{"formula": "YMn2ScO6", "sg": "P31m", "xc": "r2SCAN", "ΔE_f [eV atom⁻¹]": -3.01}